DFT results

DFT (r2SCAN) predicts that Bi3S4 in R-3m (remark: doubtful: it includes the strain energy of another functional's geometry) has a formation energy of -0.31 eV per atom.
SevenNet-0 (machine-learned potential) gives Ag5Al3 in R3m a volume of 17.3 Å³ per atom.
hybrid DFT (HSE06) gives the (0001) surface of Fe3Ir in R-3m (5.1 Å film) (remark: doubtful: it includes the strain energy of another functional's geometry) a surface energy of 2.80 J/m².
hybrid DFT (HSE06) gives Ti6O2N in P4_2/mnm a density of states within about 0.4 eV of the Fermi level of 0.407 states/eV per atom.
DFT (r2SCAN) predicts that Pb substituting for Ti in Ti3Al in P63/mmc (8.33% Pb) has a theoretical gap between filled and empty levels of 0.000 eV.
DFT (r2SCAN) predicts that Ga_Si in Ni6SiS2 in I4mm (1 in every 4 substituted) has a lattice constant a of 3.488 Å, a lattice constant c of 17.76 Å, a mean distance from the doped site to its 12 nearest neighbours of 2.498 Å and a change in volume per atom of 0.618 %.
DFT (r2SCAN) gives Sn_In (site 1 of 2) in YZnIn6 in P4/mmm (1 in every 24 substituted) a lattice constant a of 6.683 Å, a lattice constant c of 4.323 Å, a mean distance from the doped site to its 12 nearest neighbours of 3.266 Å and a change in volume per atom of 0.130 %.
PET-MAD-S 1.6+D3(BJ) (machine-learned potential) gives SnPtS4 in P2/m an energy of mixing from SnS2 and PtS2 in the P-3m1 structure of 1.512 meV/atom.
DFT (r2SCAN) predicts that Ni2Zr3Ge4 in C2/m has a density of states within about 0.4 eV of the Fermi level of 0.470 states/eV per atom.
PET-OMat-S (machine-learned potential) predicts that Ti4Pd4Au3 in I4/mmm has a shear modulus (Hill average) of 44.80 GPa, a Young's modulus (Hill average) of 122.5 GPa, an elastic constant C11 of 182.1 GPa, an elastic constant C12 of 164.9 GPa, an elastic constant C13 of 108.4 GPa and an elastic constant C33 of 251.1 GPa.
hybrid DFT (HSE06) gives BaPt4B4 in I4/m (remark: doubtful: it includes the strain energy of another functional's geometry) a formation energy of -0.46 eV per atom.
optB88-vdW predicts that Pb_Ge in La4GeAs2 in I-42d (1 in every 4 substituted) has a density of states within about 0.4 eV of the Fermi level of 0.820 states/eV per atom.
DFT (r2SCAN) predicts that Mg2Nb16C9 in C2/m (dopants close together) has a density of states within about 0.4 eV of the Fermi level of 0.487 states/eV per atom.
optPBE-vdW gives Ga substituting for Sn in NbNi2Sn in Fm-3m (1 in 8) (remark: doubtful: it includes the strain energy of another functional's geometry) a substitution energy of -0.80 eV.
hybrid DFT (HSE06) gives Nb substituting for Ta (site 1 of 2) in BiTaO4 in P-1 (1 in 4) a lattice constant a of 5.570 Å, a lattice constant b of 7.689 Å, a lattice constant c of 7.861 Å, a mean distance from the doped site to its 6 nearest neighbours of 1.990 Å and a change in volume per atom of 0.171 %.
DFT (r2SCAN) predicts that Ba3CaRu2O8Cl in Cm (middle pair) (remark: doubtful: the cells may be in different spin or electronic states, so their differences needn't come from the stated change) has an interaction energy of the pair (negative for attraction) of -1.961 eV.
DFT (r2SCAN) predicts that Na2OsRuF12 in C2 (remark: doubtful: it includes the strain energy of another functional's geometry) has a formation energy of -2.31 eV per atom.
SevenNet-0 (machine-learned potential) predicts that TaPdZn2 in P4/mmm (remark: doubtful: it relaxed to a cell whose proportions differ from the given one's by over 8%) has an elastic constant C44 of 62.34 GPa, a Poisson's ratio (Hill average) of 0.408, a longitudinal speed of sound in a polycrystal of 4.345 km/s, a transverse speed of sound in a polycrystal of 1.710 km/s and an elastic Debye temperature of 231.9 K.
r²SCAN+D3(BJ)-ATM predicts that Bi substituting for Te in Ag2ZnGeTe4 in I-42m (1 in 16) has a density of states within about 0.4 eV of the Fermi level of 0.209 states/eV per atom.
DFT (r2SCAN) predicts that Rh3PtAl4(1 1 0) in P4/mmm (thickness t = 10.4 Å) has a mean distance to the nearest neighbour of 2.550 Å, a distance between the film's outermost nuclei of 8.479 Å and a shortest distance between two atoms of 2.477 Å.
DFT (LDA) predicts that BaZnSeS in P2/m has a hole mass (harmonic mean over directions) of 0.671 m_e.
hybrid DFT (HSE06) gives the (110) surface of SrMgLaIn in F-43m (5.6 Å film) (remark: doubtful: it includes the strain energy of another functional's geometry) a surface energy of 0.57 J/m².
hybrid DFT (HSE06) predicts that SnHg3S4 in I-42m has a theoretical band gap of 1.20 eV.
hybrid DFT (HSE06) gives As substituting for Si (next to 3 Ge and 1 Si) in Ge3Si in C2 (1 in 6) a theoretical widest gap near the Fermi level of 0.908 eV and a theoretical gap between filled and empty levels of 0.000 eV.